Task: estimate the r²SCAN result for an O atom (bonded to 1 In, 2 Ga and 1 Zn; 2.57 Å from the defect) at an O vacancy (charge +2; the missing O was bonded to 1 In, 1 Ga and 2 Zn; nearest metals In at 2.3 Å, Zn at 2.4 Å, Zn at 2.5 Å, Ga at 2.8 Å and Zn at 3.4 Å) in a-InGaZnO<sub>4</sub> at a low density of 5.24 g/cm³ (remark: not checked against measurements; a learned potential made the glass; without the cell's charged background, about 0.2 eV higher per unit of positive charge; with the core hole its sign may differ).
Answer: initial-state contribution to the O 1s binding energy shift from the average over O atoms in the defect-free film 1.29 eV and O 1s BE shift (initial state only, same atom, defective minus pristine) 0.28 eV